r2SCAN+rVV10 gives the band of the antisymmetric C-H stretch of CH3 bonded to C (2 modes per cell) at the reacting site after the step O-H* + O-Si(nPr)Cl2* → (O)2Si(nPr)Cl* + HCl (earlier: Si(nPr)Cl3 binds at O-H and loses Cl as HCl) on amorphous SiO2 with 4.1 OH per nm² (1.5 nm² cell) (remark: such values missed their lab check in r2SCAN+rVV10; one small patch, and a learned potential made the glass; the product may have lower forms) a harmonic wavenumber of the band's lowest mode of 3093 cm-1 and a harmonic wavenumber of the band's highest mode of 3102 cm-1.